{"formula": "NaMgGeSe3", "sg": "P-31m", "xc": "r2SCAN+rVV10", "calculated density [g/cc]": 4.14, "energy above the convex hull of competing phases [meV per atom]": -22, "E_coh [eV/atom]": 3.54}